Task: estimate the PBEsol result for Zr4VC5 [R-3m, no. 166] (+1.5% biaxial strain in (0001), no Poisson relaxation).
Answer: density of states within about 0.2 eV of the Fermi level 0.325 states/eV per atom, energy relative to the unstrained cell 9.525 meV/atom and mean in-plane stress, positive in tension 8.401 GPa

Task: estimate the GFN1-xTB (tight binding) result for Si5C3Ge2 [I-4m2, no. 119] (-0.8% isotropic strain within the (001) plane).
Answer: density of states within about 0.2 eV of the Fermi level 0.046 states/eV per atom and mean in-plane stress, positive in tension -1.925 GPa

Task: estimate the PBEsol result for Ga2MnSi [Fm-3m, no. 225] (using the Ni2MnSi cell parameters).
Answer: density of states within about 0.2 eV of the Fermi level 0.792 states/eV per atom, mean Fermi velocity 4.154 10⁵ m/s, spin polarisation near the Fermi level -9.18 %, elastic constant C11 70.50 GPa, elastic constant C12 367.2 GPa and elastic constant C44 73.23 GPa

Q: What does PBEsol give for Co2NiCu [I4/mmm]?
A: The density of states within about 0.2 eV of the Fermi level is 1.157 states/eV per atom, the mean Fermi velocity is 2.656 10⁵ m/s, the spin polarisation near the Fermi level is -72.14 % and the largest spin moment on one atom is 1.630 μB.